DFT results

Mo2Se2STe, nanosheet; PET-MAD-S 1.6 (machine-learned potential); ΔE_mix vs. isostructural 2D Mo2S3Te and 2D Mo2Se3Te 7.007 meV per atom